Computed values

TiRu2Pt2Al3 in P4mm by WC (remark: doubtful: it includes the strain energy of another functional's geometry) => formation energy -0.86 eV per atom
RbTlAu2I4 in I222 by r2SCAN+D3(BJ) (remark: doubtful) => mean electron effective mass 0.95 electron masses
IrWO5 in Amm2 by r2SCAN meta-GGA => volume 13.0 Å³ per atom
YPd2Al in P6_3/mmc, at 9 GPa by DFT (PBEsol) (remark: without LO-TO splitting) => highest zone-center phonon frequency 327 cm⁻¹
barium molybdate (BaMoO4) in Cmcm by BEEF-vdW => mean electron effective mass 1.49 electron masses
Ca3MgPSbI2 in Pm, on the lattice of Ca3MgPAsI2 by r2SCAN meta-GGA (remark: without LO-TO splitting) => highest zone-center phonon frequency 312 cm⁻¹
Ta3Nb3CN2 in P3m1 by r2SCAN meta-GGA => density of states within about 0.2 eV of the Fermi level 0.404 states/eV per atom
Li2TlAsI6 in R-3 by r2SCAN meta-GGA => static dielectric constant 21.1
Cu2ZnSnS2Te2 in Fmm2 by PET-OMat-S (machine-learned potential) => volume 24.7 Å³ per atom
BaFe2SbAs in I4mm by PET-OMat-S (machine-learned potential) => lowest optical phonon at the zone centre (negative if imaginary) 86.61 cm⁻¹
GaSbSe4 in P-42c by HSE06+D3 => lowest optical phonon at the zone centre (negative if imaginary) 35.99 cm⁻¹
HfWTiN3 in P-3m1 by DFT (PBEsol) => lowest optical phonon at the zone centre (negative if imaginary) 77.77 cm⁻¹
SrCaBi4O8 in Cm, +1.2% biaxial strain in the (100) plane by rVV10 => volume 18.3 Å³ per atom
La4GeP in P4/mmm by HSE06 hybrid DFT (remark: doubtful: it includes the strain energy of another functional's geometry) => formation energy -0.88 eV per atom
RhPdAg4 in Pmmm by DFT (PBEsol) => density of states within about 0.2 eV of the Fermi level 0.555 states/eV per atom, spin polarisation near the Fermi level -25.96 %, shear modulus (Hill average) 49.31 GPa, Young's modulus (Hill average) 133.5 GPa, largest spin moment on one atom 0.534 μB, Poisson's ratio (Hill average) 0.353
Sc2ZrIn in P4/mmm, +2% biaxial strain in the (001) plane by PET-OMAD-S (machine-learned potential) (remark: doubtful: it relaxed to a cell whose proportions differ from the given one's by over 8%) => volume 22.5 Å³ per atom
Na6H4IBr in C2/m by PET-OMat-S (machine-learned potential) => lowest optical phonon at the zone centre (negative if imaginary) 48.79 cm⁻¹
Sc2Rh4Cu2B in I4/mmm by DFT-LDA => calculated band gap 0.00 eV
TiW2C2 in Immm by SevenNet-0 (machine-learned potential) (remark: without LO-TO splitting) => highest zone-center phonon frequency 562 cm⁻¹
Zr3In in P6_3/mmc, on the lattice of Ti3In by r2SCAN meta-GGA => density of states within about 0.2 eV of the Fermi level 0.732 states/eV per atom
KCaScF6 in P-6 by PET-MAD-S 1.6 (machine-learned potential) (remark: without LO-TO splitting) => highest zone-center phonon frequency 444 cm⁻¹
Ca2LaLu in P4mm by r2SCAN+D3(BJ) => volume 37.0 Å³ per atom
MgLa2HfO6 in C2/m by r2SCAN meta-GGA (remark: without LO-TO splitting) => highest zone-center phonon frequency 715 cm⁻¹
HfTiTe4 in P2/m, at 1.5 GPa by rVV10 (remark: without LO-TO splitting) => highest zone-center phonon frequency 235 cm⁻¹